Computed values

At the LAK on r2SCAN geometries level, an O atom (bonded to 1 In and 2 Ga; 3.88 Å from the defect) at an O vacancy holding one H (charge +1; as H on metal; the missing O was bonded to 2 In and 1 Zn; nearest metals In at 1.7 Å, In at 2.4 Å, Ga at 3.1 Å, Zn at 3.3 Å and In at 3.6 Å) in underdense amorphous InGaZnO$_4$ of density 4.75 g/cm³ (remark: such values missed their lab check; a learned potential made the glass) shows a ¹⁷O quadrupolar coupling constant C_Q of 4.94 MHz.